DFT results

Q: What does DD-PBE0 on HSE06 geometries give for a Ga–Fe defect pair (Ga_Si–Fe_i) in silicon (charge +1, spin 2, about Cs symmetry, nucleus: Si with 3 Si at 2.35 to 2.37 Å, 1 Ga at 2.44 Å and 1 Fe at 2.81 Å, 2.81 Å from the atom with the most spin) (remark: the isotropic part lacks core polarization)?
A: The isotropic HFCC of ²⁹Si is -9.07 MHz and the anisotropic ²⁹Si hyperfine constant b (A∥ = a + 2b) is -0.90 MHz.

Task: estimate the HSE06 result for a Cl dopant on a C site (ClC) in 4H-silicon carbide in P63mc, hexagonal (4H polytype, charge +2, spin 1/2, on the hexagonal site of C, about Cs symmetry, nucleus: Si with 4 C at 1.89 to 1.91 Å and 1 Si at 2.63 Å, 2.63 Å from the atom with the most spin) (remark: rough, as it's sensitive to the k-mesh; the isotropic part lacks core polarization).
Answer: isotropic HFCC of ²⁹Si -1.48 MHz and anisotropic ²⁹Si hyperfine constant b (A∥ = a + 2b) -1.25 MHz

Task: estimate the PBEsol on HSE06 geometries result for a Zr dopant on a Si site (ZrSi) in beta-silicon nitride (charge -1, spin 1/2, about Cs symmetry, nucleus: Si with 4 N at 1.67 to 1.74 Å, 3.25 Å from the atom with the most spin) (remark: the isotropic part lacks core polarization).
Answer: isotropic HFCC of ²⁹Si -20.4 MHz and anisotropic ²⁹Si hyperfine constant b (A∥ = a + 2b) -1.50 MHz